Simulation summary

(001) monoclinic KNaZnO2 surface in C2/c, 4.4 Å film | hybrid DFT (HSE06) | electron affinity 1.50 eV
monoclinic NbW6Al in C2/m | HISS | density of states within about 0.4 eV of the Fermi level 0.403 states/eV per atom
CsCl-type TiRu, Cu substitutional on Ti, 12.5% Cu | DFT (PBEsol) | density of states within about 0.4 eV of the Fermi level 0.599 states/eV per atom
(001) orthorhombic Hf2Pd2Au surface in Cmcm, 9.7 Å film | PET-MAD-S 1.6 (machine-learned potential) (remark: doubtful) | surface energy 1.64 J/m2
LaAu3Ge in Cm | DFT (PBEsol) | shortest distance between two atoms 2.471 Å
orthorhombic Bi2Sb2S3Se3 in Pmc21, two-dimensional structure, 1 layer | rVV10 | hole mass (harmonic mean over directions) 1.124 m_e
hexagonal ZrCuAl in P-62m | DFT (PBEsol) | elastic constant C33 189.3 GPa | elastic constant C44 106.9 GPa | Poisson's ratio (Hill average) 0.266 | longitudinal speed of sound in a polycrystal 6.107 km/s | transverse speed of sound in a polycrystal 3.450 km/s | elastic Debye temperature 451.6 K
tetragonal HfTi3Cu2 in P4mm | DFT (r2SCAN) | formation energy -0.12 eV/atom
(100) monoclinic Ir3Zn7 surface in C2/m, 20.0 Å film | BEEF-vdW | work function 4.98 eV
tetragonal Sr2TaNb4O9 in P4/mmm, N substitutional on O (next to 2 Ta), 1 in 18 | r2SCAN+D3(BJ) | substitution energy 2.38 eV
MoPd3 in I4/mmm | MEAM (force field) | elastic constant C44 87.01 GPa | Poisson's ratio (Hill average) 0.371
MgAs2, (001) thin film, about 8 Å thick, with P for the outermost As | DFT (r2SCAN) | ionization energy 4.68 eV